Computed values

dried a-SiO$_{2}$ slab with a free OH coverage of 1.4 nm⁻² and strained Si exposed at the surface, C atom (bonded to 3 H and C; 3.6 Å above the adsorbate-free surface's top heavy atom) of intact adsorbed AlEt3, coverage 0.69 per nm²; r2SCAN+rVV10 (remark: one small patch, and a learned potential made the glass; the surface is metastable, as it has a lower form; at best metastable, as a reacted form is lower); bond length C-H: 1.09 Å; bond length C-C: 1.54 Å
loss of one I atom from adsorbed CH$_{3}$CH$_{2}$I to the Ir(111) surface, leaving C$_{2}$H$_{5}$* and I*, at a CH$_{2}$CHCH$_{2}$ precoverage of 2.9 per nm², 1.03 nm² cell; r2SCAN+rVV10//rev-vdW-DF2 (remark: the same calculation in rev-vdW-DF2 missed its lab check on clean surfaces' barriers; the program warned about an electronic state; the layer rearranges into a higher form than its reference, and a lower one may exist); activation barrier from the adsorbed reactant: 0.45 eV; reverse activation barrier from the separately adsorbed products: 1.90 eV; energy of the transition state less that on the clean surface, both relative to the gas: 0.65 eV
amorphous In-Ga oxide (In:Ga = 1:2), O atom (bonded to 2 In and 2 Ga; 2.97 Å from the defect) at an O vacancy holding one H (charge -1; as H on metal; the missing O was bonded to 3 Ga; nearest metals Ga at 1.9 Å, Ga at 2.1 Å, Ga at 2.4 Å, Ga at 2.7 Å and Ga at 3.4 Å); LAK on r2SCAN geometries (remark: such values missed their lab check; a learned potential made the glass; it may ionize in a larger cell; metals trap two of the electrons, and in HSE06 such forms are almost never as stable as charge +1); quadrupole coupling C_Q of ¹⁷O: 3.02 MHz
gallium(III) phosphide, antisite Ga on the P sublattice, net spin 3 μB at charge +1 and 2 μB at charge 0; DFT-r2SCAN (remark: the spin is unsure; a lower electronic state was found; from an extrapolated curve; such barriers missed their lab check, and real ones can be far lower); classical capture barrier from the configuration-coordinate curves (electron capture at charge +1): 1.35 eV
rutile germanium oxide, Si-N pair (Si$_\text{Ge}$–N$_\text{O}$), charge 0, spin 1/2, about C2v symmetry, nucleus: Ge with 5 O at 1.88 to 1.92 Å and 1 N at 1.93 Å, 1.93 Å from the atom with the most spin, mean of 2 alike; DFT-HSE06; quadrupole coupling eQVzz/h of ⁷³Ge: 30.5 MHz; field-gradient asymmetry η: 0.70; net spin on the atom (in its Voronoi cell): -0.006 electrons; net s spin on the atom (in its PAW sphere): -0.006 electrons; net p spin on the atom (in its PAW sphere): -0.009 electrons; net d spin on the atom (in its PAW sphere): 0.002 electrons
O vacancy with 2 N in place of 2 O beside it near the interface of amorphous HfO$_{2}$ on amorphous InGaZn$_{4}$O$_{7}$, 0.2 Å into the amorphous HfO2 from interface 1; DFT-HSE06 (remark: one site in one model; involves a charge at which two N have bonded as N2 or its anion; the defect moves or rebonds away from this site; its depth differs with its charge); net spin moment (charge state +6): 0.00 μB
4H-silicon carbide, O-P pair (O$_\text{i}$–P$_\text{C}$), 4H polytype, charge 0, spin 1/2, on the quasi-cubic site of C, about C1 symmetry, nucleus: P with 1 O at 1.56 Å and 3 Si at 2.11 to 2.14 Å, part of the defect, 2.91 Å from the atom with the most spin; DFT-HSE06 (remark: this charge is never the stable one; probably depends on the cell's size; sensitive to the k-mesh; the isotropic part lacks core polarization); isotropic ³¹P hyperfine coupling a: 121 MHz; axial ³¹P hyperfine coupling b (A∥ = a + 2b): 16.7 MHz
sinoite (disilicon dinitride oxide), Cu at the Si position, net spin 1 μB at charge -2 and 0 μB at charge -3; DD-r2SCAN; mass-weighted displacement ΔQ between the charge states (-2/-3): 1.82 amu^½ Å; largest displacement of an atom between the charge states (-2/-3): 0.21 Å
θ-TaN(0001), with a full layer of NH in the places of the next N, band of the antisymmetric Ta-N stretch of NH bonded to three Ta (the lower in wavenumber of 2 such; 17 modes per cell), 0.9 nm² cell; r2SCAN+rVV10 (remark: such values missed their lab check in r2SCAN+rVV10; an idealized termination; less sure, as it couples to atoms that were held); harmonic wavenumber of the band's lowest mode: 422 cm-1; harmonic wavenumber of the band's highest mode: 466 cm-1
cubic scandium(III) oxide, Ir at the Sc position, on the 8a site with 6 O neighbours at a mean 2.12 Å, with the pure elements as reservoirs; rev-vdW-DF2 with HSE06 band edges (remark: not checked against measurements); formation energy with Fermi level in mid gap: 8.31 eV; most stable charge with Fermi level in mid gap: 0.00 e
free-standing ZrO$_{2}$ slab (parent phase: non-polar orthorhombic Pbcn, orientation: (010), cation layers: 6), indexed on a 5.0 × 5.6 × 5.2 Å cell, bare; PBEsol on r2SCAN+rVV10 geometries (remark: not checked against measurements; the Pbcn crystal isn't quite a minimum; it may have no barrier to the lower form; only metastable); surface energy (mean of both faces): 2.4 J/m2; energy relative to the bulk monoclinic (P21/c) phase: 811.4 meV per cation
beta-Ga2O3 (space group C2/m), S on O's site next to a vacancy of O, charge +1, spin 1/2, on the O site with 3 Ga at a mean 1.91 Å and the O site with 3 Ga at a mean 1.91 Å, about C1 symmetry, nucleus: Ga with 5 O at 1.93 to 2.09 Å and 1 S at 2.37 Å, 4.5 Å from the atom with the most spin; DD-PBE0 on HSE06 geometries (remark: this charge is never the stable one; the isotropic part lacks core polarization); isotropic ⁶⁹Ga hyperfine coupling a: 117 MHz; axial ⁶⁹Ga hyperfine coupling b (A∥ = a + 2b): 4.04 MHz